Simulation summary

- reaction Ru(C2H5)Cp(CO)2* → Ru(C2H5)Cp(CO)* + CO* on Ru(10-11): optB88-vdW//rev-vdW-DF2 (remark: this method puts whole depositions too far uphill; a bond is so stretched that an adsorbate may be little more than its pieces) reaction energy for separately adsorbed reactants and products -1.33 eV